Simulation summary

Within r2SCAN ΔSCF on r2SCAN+rVV10 geometries, a Cl atom (in Cl3Si; bonded to Si, and to Hf of the surface) of reacted SiCl4 (split into Cl3Si (on Hf and O) and Cl (on Hf)) on clean monoclinic HfO2(001) slab (coverage 0.95 per nm²) (remark: its lab check passed, but had no case like this; the surface is metastable, as it has a lower form; includes a rearrangement of the slab; other products may be lower) is found to have a BE(Cl 2p3/2) relative to E_vac of the surface prior to adsorption (single-line experimental calibration) of 205.99 eV.
A Cl atom (in Cl2Sb; bonded to Sb; one of 2 alike) of the adsorbed product of the step Si-H* + SbCl3 → Si-SbCl2* + HCl on H–Si(100)(2×1) with one Si–H bond per dimer atom (coverage 0.85 per nm²) was studied in HSE06 ΔSCF on r2SCAN+rVV10 geometries (remark: its lab check passed, but had no case like this; the product may have lower forms; less sure, as electrons probably drifted into a level that the hole pulls down), where its BE(Cl 2p3/2) relative to E_vac of the surface prior to adsorption (single-line experimental calibration) equals 203.64 eV.